Q: What does r2SCAN+U give for Cr2VO6 (Pna21)?
A: The magnetic energy difference ΔE = E$_{other}$ − E$_{FM}$ (lowest-energy other order) is 24 meV per magnetic atom.

Task: estimate the r2SCAN+rVV10 result for CoMnS$_2$ (#26).
Answer: magnetic energy difference ΔE = E$_{other}$ − E$_{FM}$ (lowest-energy other order) -230 meV per magnetic atom

Q: What does r2SCAN+U give for Sr$_4$Fe$_4$O$_{11}$ (#12)?
A: The magnetic energy difference ΔE = E$_{other}$ − E$_{FM}$ (lowest-energy other order) is -58 meV per magnetic atom.

Q: What does r2SCAN+U give for Li4Fe3F12 (P1)?
A: The magnetic energy difference ΔE = E$_{other}$ − E$_{FM}$ (lowest-energy other order) is -35 meV per magnetic atom.

Q: What does r2SCAN+U give for Rb$_3$Co$_2$O$_5$ (#6)?
A: The magnetic energy difference ΔE = E$_{other}$ − E$_{FM}$ (lowest-energy other order) is -263.3 meV per magnetic atom.

Q: What does r2SCAN give for ZrMnIr2 (Fm-3m)?
A: The magnetic energy difference ΔE = E$_{other}$ − E$_{FM}$ (lowest-energy other order) is 78.2 meV per magnetic atom.

Q: What does r2SCAN+U give for MnFeO$_3$ (#9)?
A: The magnetic energy difference ΔE = E$_{other}$ − E$_{FM}$ (lowest-energy other order) is -132.6 meV per magnetic atom.

Q: What does r2SCAN+U+rVV10 give for Fe$_2$O$_2$(OH)Cl (#31)?
A: The magnetic energy difference ΔE = E$_{other}$ − E$_{FM}$ (lowest-energy other order) is -208 meV per magnetic atom.

Task: estimate the r2SCAN+rVV10 result for V$_2$(PO$_4$)N (#43).
Answer: magnetic energy difference ΔE = E$_{other}$ − E$_{FM}$ (lowest-energy other order) -51 meV per magnetic atom

Q: What does r2SCAN give for Sc$_2$Pb (#129) (remark: the magnetic order is undecided)?
A: The magnetic energy difference ΔE = E$_{other}$ − E$_{FM}$ (lowest-energy other order) is 1 meV per magnetic atom.

Task: estimate the r2SCAN+U+rVV10 result for PbMn$_2$O$_4$ (#40).
Answer: magnetic energy difference ΔE = E$_{other}$ − E$_{FM}$ (lowest-energy other order) -17.7 meV per magnetic atom

Task: estimate the r2SCAN result for MnO(OH) (C2/m).
Answer: magnetic energy difference ΔE = E$_{other}$ − E$_{FM}$ (lowest-energy other order) -61 meV per magnetic atom

Task: estimate the r2SCAN+U result for Mn$_2$F$_5$ (#15).
Answer: magnetic energy difference ΔE = E$_{other}$ − E$_{FM}$ (lowest-energy other order) -5.2 meV per magnetic atom

Task: estimate the r2SCAN+U+rVV10 result for Fe$_3$(H$_2$PO$_4$)(PO$_4$)(OH)$_5$·H$_2$O (#8).
Answer: magnetic energy difference ΔE = E$_{other}$ − E$_{FM}$ (lowest-energy other order) -98 meV per magnetic atom

Q: What does r2SCAN+U give for Ca$_4$NiO$_5$ (#166)?
A: The magnetic energy difference ΔE = E$_{other}$ − E$_{FM}$ (lowest-energy other order) is -1 meV per magnetic atom.

Task: estimate the r2SCAN+U result for Ni$_3$O$_4$ (#12).
Answer: magnetic energy difference ΔE = E$_{other}$ − E$_{FM}$ (lowest-energy other order) -47.9 meV per magnetic atom

Task: estimate the r2SCAN result for Mn$_9$Al (#26) (remark: the magnetic order is undecided).
Answer: magnetic energy difference ΔE = E$_{other}$ − E$_{FM}$ (lowest-energy other order) -131 meV per magnetic atom

Q: What does r2SCAN+U give for CrO (P42/mmc)?
A: The magnetic energy difference ΔE = E$_{other}$ − E$_{FM}$ (lowest-energy other order) is -275 meV per magnetic atom.

Q: What does r2SCAN+U give for VO (#194)?
A: The magnetic energy difference ΔE = E$_{other}$ − E$_{FM}$ (lowest-energy other order) is -404.7 meV per magnetic atom.

Task: estimate the r2SCAN+U result for BaFeO$_3$ (#160).
Answer: magnetic energy difference ΔE = E$_{other}$ − E$_{FM}$ (lowest-energy other order) -63 meV per magnetic atom

Q: What does r2SCAN+rVV10 give for LiMn$_2$Br$_2$Cl$_4$ (#1)?
A: The magnetic energy difference ΔE = E$_{other}$ − E$_{FM}$ (lowest-energy other order) is 4 meV per magnetic atom.

Task: estimate the r2SCAN result for Mn$_4$Fe$_2$BeSi$_2$ (#38).
Answer: magnetic energy difference ΔE = E$_{other}$ − E$_{FM}$ (lowest-energy other order) 44 meV per magnetic atom

Q: What does r2SCAN+U+rVV10 give for monoclinic KMnO2 (C2/m)?
A: The magnetic energy difference ΔE = E$_{other}$ − E$_{FM}$ (lowest-energy other order) is -43.2 meV per magnetic atom.

Q: What does r2SCAN+U give for spinel Co$_2$TiO$_4$ (#227)?
A: The magnetic energy difference ΔE = E$_{other}$ − E$_{FM}$ (lowest-energy other order) is 5 meV per magnetic atom.

Q: What does r2SCAN give for Th3MnSb4N2 (P4/nmm)?
A: The magnetic energy difference ΔE = E$_{other}$ − E$_{FM}$ (lowest-energy other order) is -313 meV per magnetic atom.

Task: estimate the r2SCAN+rVV10 result for Co4Mn5S8Cl2 (P-4m2).
Answer: magnetic energy difference ΔE = E$_{other}$ − E$_{FM}$ (lowest-energy other order) -209 meV per magnetic atom

Q: What does r2SCAN give for CrSi$_2$P$_2$Cl$_2$ (#8)?
A: The magnetic energy difference ΔE = E$_{other}$ − E$_{FM}$ (lowest-energy other order) is -44 meV per magnetic atom.

Q: What does r2SCAN+U give for Rb$_4$CrO(CO$_3$)$_2$(HCO$_3$) (#6)?
A: The magnetic energy difference ΔE = E$_{other}$ − E$_{FM}$ (lowest-energy other order) is -132 meV per magnetic atom.

Task: estimate the r2SCAN result for NaMn$_2$CuAs$_2$ (#109).
Answer: magnetic energy difference ΔE = E$_{other}$ − E$_{FM}$ (lowest-energy other order) -425 meV per magnetic atom

Task: estimate the r2SCAN result for MgMnNiGa (#216).
Answer: magnetic energy difference ΔE = E$_{other}$ − E$_{FM}$ (lowest-energy other order) 105 meV per magnetic atom

Task: estimate the r2SCAN+U result for CuCoF$_6$ (#12).
Answer: magnetic energy difference ΔE = E$_{other}$ − E$_{FM}$ (lowest-energy other order) -195 meV per magnetic atom

Q: What does r2SCAN give for Sc$_2$Mn$_3$Rh (#194)?
A: The magnetic energy difference ΔE = E$_{other}$ − E$_{FM}$ (lowest-energy other order) is -164 meV per magnetic atom.